Simulation summary

At the r2SCAN+rVV10 level, Tb(0001)/Sr2PdO3(001) (remark: this method failed a lab check: work of separation) shows a work of interfacial separation of 2.70 J m⁻².

At the r2SCAN+rVV10 with HSE06 band edges level, Pnnm PtGe2(101) on P3m1 CuScS2(11-20) (remark: this method failed a lab check: a barrier's change between two metals on one substrate) shows a Schottky barrier to the conduction band of 1.04 eV and a Schottky barrier to the valence band of 0.80 eV.

At the r2SCAN+rVV10 level, In(101)/Ho2O2Se(0001) (remark: this method failed a lab check: work of separation) shows a work of interfacial separation of 0.53 J m⁻².

At the r2SCAN+rVV10 with HSE06 band edges level, a NbO(100)/SiC(110) [F-43m] stack (remark: this method failed a lab check: a barrier's change between two metals on one substrate) shows a Schottky barrier to the conduction band of 0.31 eV and a Schottky barrier to the valence band of 1.91 eV.